Simulation summary

compound & symmetry & system & theory & remark & result \\
\hline
Ti$_4$CoRu$_5$Ir$_2$Al$_4$ & I4mm & dopants on nearby sites & DFT-HSE06 & - & average DOS within approximately ±0.4 eV of the Fermi level 0.150 states/eV per atom \\
Ru$_4$BeSn$_7$ & Cm & dopants on nearby sites & TM & - & average DOS within approximately ±0.4 eV of the Fermi level 0.594 states/eV per atom \\
BaAuZn2Si & I4mm & In substituting for Zn, 1 in 10 & DFT-r2SCAN & - & average DOS within approximately ±0.4 eV of the Fermi level 0.358 states/eV per atom \\
Pt$_2$Ge & I4/mmm & aluminum on the germanium site (Al$_{\mathrm{Ge}}$), 1 of 8 replaced & r2SCAN+SOC & - & average DOS within approximately ±0.4 eV of the Fermi level 0.278 states/eV per atom \\
La$_4$SbP$_2$Se & P2/m & neutral selenium antisite on the phosphorus site (Se$_{\mathrm{P}}$) (site 1 of 2), 32-atom host supercell & DFT-PBEsol & - & average DOS within approximately ±0.4 eV of the Fermi level 0.339 states/eV per atom \\
Ta4Nb3V & P4/mmm & - & DFT-HSE06 & - & average DOS within approximately ±0.4 eV of the Fermi level 1.160 states/eV per atom \\
MgZrRh & P4/nmm & Pb substituting for Mg, 1 in 18 & DFT-r2SCAN & - & average DOS within approximately ±0.4 eV of the Fermi level 0.566 states/eV per atom \\
La$_6$Rh$_2$CoAu & R3 & palladium on the rhodium site (Pd$_{\mathrm{Rh}}$) (next to 1 Au and 6 La), 1 of 8 replaced & vdW-DF-C09 & - & average DOS within approximately ±0.4 eV of the Fermi level 0.883 states/eV per atom \\
TaPd2 & Immm & Mg substituting for Pd, 1 in 18 & r2SCAN-L & - & average DOS within approximately ±0.4 eV of the Fermi level 0.576 states/eV per atom \\
TaNb$_4$VN$_6$ & R3 & neutral vanadium antisite on the tantalum site, 48-atom host supercell & r2SCAN+SOC & - & average DOS within approximately ±0.4 eV of the Fermi level 0.226 states/eV per atom \\
YNb$_2$Al$_4$ & I4/mmm & - & DFT-HSE06 & - & average DOS within approximately ±0.4 eV of the Fermi level 0.390 states/eV per atom \\
HfRu2Ge & Fm-3m & Pb substituting for Ge, 1 in 8 & vdW-DF3-opt1 & - & average DOS within approximately ±0.4 eV of the Fermi level 0.212 states/eV per atom \\
Mg$_3$AuZn$_2$ & P4/mmm & cadmium on the zinc site (Cd$_{\mathrm{Zn}}$), 1 of 8 replaced & r2SCAN+rVV10 & - & average DOS within approximately ±0.4 eV of the Fermi level 0.272 states/eV per atom \\
W$_5$MoIr$_5$Cu & Pm & - & vdW-DF-C09 & - & average DOS within approximately ±0.4 eV of the Fermi level 0.599 states/eV per atom \\
ZrPdAs & P31m & titanium on the zirconium site (Ti$_{\mathrm{Zr}}$), 1 of 9 replaced & r2SCAN+SOC & - & average DOS within approximately ±0.4 eV of the Fermi level 0.597 states/eV per atom \\
Ca2PtGe2 & C2/m & - & optB88-vdW & - & average DOS within approximately ±0.4 eV of the Fermi level 0.428 states/eV per atom \\
NbRu$_2$Al & Fm$\bar{3}$m & magnesium on the niobium site (Mg$_{\mathrm{Nb}}$), 1 of 8 replaced & DFT-HSE06 & - & average DOS within approximately ±0.4 eV of the Fermi level 0.317 states/eV per atom \\
BaCu$_2$P$_2$ & P4/nmm & neutral hydrogen interstitial defect (H$_{\mathrm{i}}$), 30-atom host supercell & DFT-HSE06 & - & average DOS within approximately ±0.4 eV of the Fermi level 0.242 states/eV per atom \\
V$_8$Al$_4$CN$_3$ & P$\bar{3}$m1 & iron on the aluminum site (Fe$_{\mathrm{Al}}$) (site 2 of 2), x_Fe = 8.33% & DFT-r2SCAN & doubtful & average DOS within approximately ±0.4 eV of the Fermi level 0.637 states/eV per atom; spin polarization near the Fermi level 1.62 %; total spin moment per cell 3.646 μ_B; maximum site-projected spin moment 3.012 μ_B \\
Co$_3$Ni$_5$ & Pmm2 & neutral nickel vacancy (V$_{\mathrm{Ni}}$) (site 2 of 5), 32-atom host supercell & DFT-PBEsol & - & average DOS within approximately ±0.4 eV of the Fermi level 1.199 states/eV per atom; spin polarization near the Fermi level -64.28 %; total spin moment per cell 32.1 μ_B; maximum site-projected spin moment 1.711 μ_B \\
BaPdN & P42/mmc & C substituting for N, 1 in 8 & DFT-r2SCAN & - & average DOS within approximately ±0.4 eV of the Fermi level 0.407 states/eV per atom \\
Hf$_4$MoC$_5$ & R$\bar{3}$m & neutral carbon self-interstitial (C$_{\mathrm{i}}$), 30-atom host supercell & vdW-DF & - & average DOS within approximately ±0.4 eV of the Fermi level 0.225 states/eV per atom \\
Sr$_8$ZnBi$_5$ & I$\bar{4}$ & neutral bismuth self-interstitial (Bi$_{\mathrm{i}}$), 28-atom host supercell & DFT-PBEsol & doubtful: a label or description may not fit the structure that was computed & average DOS within approximately ±0.4 eV of the Fermi level 0.260 states/eV per atom \\
ordered Hf$_{0.75}$Ti$_{0.25}$Se$_{1.5}$Te$_{0.5}$ & P2/m & iodine on the selenium site (I$_{\mathrm{Se}}$) (next to 3 Hf), 1 of 24 replaced & HSE06+D3(BJ) & - & average DOS within approximately ±0.4 eV of the Fermi level 0.228 states/eV per atom \\
Cu$_4$ZnSn & F$\bar{4}$3m & gallium on the tin site (Ga$_{\mathrm{Sn}}$), 1 of 4 replaced & DFT-HSE06 & - & average DOS within approximately ±0.4 eV of the Fermi level 0.282 states/eV per atom \\
TaSi2 & P3212 & - & vdW-DF2 & - & average DOS within approximately ±0.4 eV of the Fermi level 0.296 states/eV per atom \\
RuNi$_3$Al$_4$ & Cmmm & copper on the ruthenium site (Cu$_{\mathrm{Ru}}$), 1 of 4 replaced & HSE03 & - & average DOS within approximately ±0.4 eV of the Fermi level 0.333 states/eV per atom \\
RuPdPtO6 & P312 & - & r2SCAN+rVV10+SOC & - & average DOS within approximately ±0.4 eV of the Fermi level 0.333 states/eV per atom; maximum site-projected spin moment 1.436 μ_B; highest atom-resolved orbital moment m$_L$ in absolute value 0.072 μ_B; E$_{mix}$ (ref. RuPd$_2$O$_6$ and RuPt$_2$O$_6$, both P$\bar{3}$1m) -2.804 meV/atom \\
MnFe$_3$Co$_4$Ni$_8$ & Pmm2 & copper on the nickel site (Cu$_{\mathrm{Ni}}$) (site 1 of 8), x_Cu = 12.5% & DFT-r2SCAN & - & average DOS within approximately ±0.4 eV of the Fermi level 0.607 states/eV per atom; spin polarization near the Fermi level -52.69 %; total spin moment per cell 23.37 μ_B; maximum site-projected spin moment 3.553 μ_B \\
KNaZnCdBiSb & Cm & - & DFT-PBEsol & - & average DOS within approximately ±0.4 eV of the Fermi level 0.111 states/eV per atom; E$_{mix}$ (ref. KNaCd$_2$BiSb and KNaZn$_2$BiSb, both P3m1) 22.16 meV/atom \\
YMnVSi$_2$ & I$\bar{4}$m2 & neutral silicon antisite on the manganese site (Si$_{\mathrm{Mn}}$), 25-atom host supercell & DFT-PBEsol & doubtful & average DOS within approximately ±0.4 eV of the Fermi level 0.658 states/eV per atom; spin polarization near the Fermi level 5.80 %; total spin moment per cell 3.966 μ_B; maximum site-projected spin moment 1.630 μ_B \\
cubic Laves phase TiCo$_2$ & - & zinc on the titanium site (Zn$_{\mathrm{Ti}}$), 1 of 8 replaced & DFT-HSE06 & - & average DOS within approximately ±0.4 eV of the Fermi level 0.805 states/eV per atom \\